compound; case; theory; remark; result
decomposition of surface-bound HCHO to surface-bound HCO and H on Mo(110) with 6.2 coadsorbed Br atoms per nm²; 1.12 nm² surface supercell; RPBE//rev-vdW-DF2; -; "activation energy from the adsorbed reactant 0.33 eV; transition-state energy relative to the separately adsorbed products 0.90 eV; transition-state energy relative to that on the clean surface, both referenced to the gas phase 0.71 eV"
amorphous In-Ga mixed oxide with a molar In-to-Ga ratio of 3:1; O atom (neighbours Ga at 1.88 Å (which has 4 O), In at 2.17 Å (5 O), In at 2.19 Å (6 O), In at 2.29 Å (6 O)), no defects, quench #5, broadening = 1 eV, energy calibrated to expt. ZnO peak; r²SCAN with half a core hole; "such values missed their lab check; a learned potential made the glass"; "oxygen K-edge XAS onset (0.25 Mb cross-section threshold) 532.39 eV; centroid energy of the O K-edge absorption spectrum between 528 and 548 eV 538.71 eV; E_peak (O K-edge XAS, peak 1 of 2) 534.3 eV; E_peak (O K-edge XAS, 2nd of 2 peaks) 538.2 eV"
amorphous In-Ga-Zn oxide (In:Ga:Zn = 1:2:1); "O atom (bonded to 1 In, 1 Ga and 1 Zn; 3.44 Å from the defect) at an O vacancy (charge 0; the missing O was bonded to 1 In and 2 Zn; nearest metals Zn at 1.6 Å, In at 1.6 Å, Zn at 1.9 Å, Ga at 3.4 Å and Ga at 3.6 Å)"; LAK on r²SCAN geometries; "such values missed their lab check; a learned potential made the glass; the sign means little, as η is near 1"; ¹⁷O quadrupole coupling C_Q (eQV_zz/h) 3.69 MHz
polar orthorhombic (Pca21) HfO2 with N on 1.56% of the anion sites and H on 1.56% of the anion sites; stress-free, Hf32O62NH cell; r2SCAN meta-GGA; not checked against measurements; mean optical dielectric constant 4.77